Computed values

formula; space group; method; result
La6MnBr10; P-1; r²SCAN+rVV10; "electron mass 4° off the a-axis 9.5 mₑ; conduction-band effective mass 6° off the ac-plane normal 43 mₑ"
FrSbBrF3; P-1; r²SCAN; "electron DOS mass m_de 1.3 mₑ; N_c at 300 K 3.6e+19 per cm³; spacing of the two lowest CBs 0.64 eV; hole effective mass 6.9 mₑ; hole DOS mass m_dh 11 mₑ; valence band effective density of states N_v at 300 K 9e+20 per cm³"
CaPd4Ga8; I4/mmm; r²SCAN; "optical reflectivity R at 450 nm 61 %; optical reflectivity R at 550 nm 61 %; optical reflectivity R at 633 nm 62 %; optical reflectivity R at 650 nm 61 %"
Ru5Ir; Cm; r²SCAN; "volume-normalized absorption cross section of a small nanosphere in water (400–700 nm) 5.4 μm²/μm³; volume-normalized absorption cross section of a small nanosphere in water (700–1350 nm) 3.1 μm²/μm³"
Cs2RbCrOF5; Fmm2; r²SCAN+U; "distance between the nearest chromium and oxygen atoms 1.68 Å; distance between the nearest chromium and fluorine atoms 1.89 Å; distance between the nearest rubidium and fluorine atoms 2.67 Å; distance between the nearest cesium and fluorine atoms 3.19 Å"
BaPd5Bi2; Immm; r²SCAN; enthalpy of formation -0.41 eV atom⁻¹
CaMnTeO6; P-31c; r²SCAN+U; energy offset ΔE to the next same-spin valence band 0.00 eV
rutile hafnium dioxide; -; r²SCAN; "mean Bader atomic volume of hafnium 10.0 Å3; mean Bader atomic volume of oxygen 13.8 Å3"
Cs5PS4Cl2; Amm2; r²SCAN+rVV10; theoretical min. direct gap 3.05 eV
HgAsP; P-1; r²SCAN+rVV10; "modulus of rigidity 11.8 GPa; E-modulus 31.4 GPa; ν 0.33; ρ 7.49 g/cm3; K 26.2 GPa; universal anisotropy index A^U 9.0"
Ba2SrPbSe4; P2/m; r²SCAN+SOC; "valence-band spin splitting 0.00 meV; valence-band linear Rashba/Dresselhaus spin-splitting coefficient 0.00 eV Å; conduction-electron spin splitting 0.00 meV; conduction-band spin-splitting constant α 0.00 eV Å"
RbThTcN4; P2_1/m; HSE06; "theoretical min. direct gap 3.12 eV; theoretical SOC-corrected band gap 2.99 eV; theoretical direct gap E_g,dir with spin-orbit coupling included 3.12 eV"